formula, system, theory, mean bond length ⟨Cu–F⟩ [Å], d_avg(Cu–OH) [Å], ⟨r(Cu–OH2)⟩ [Å], number of H-bonds donated to outer-shell waters, "hydrogen-bond number NHB (donor: outer waters, acceptor: solute)"
aqueous [CuF(OH)(H₂O)₃] complex, "square pyramidal, doublet", B3LYP-D4/C-PCM with 12 explicit outer waters, 1.949, 1.932, 2.151, 6, 6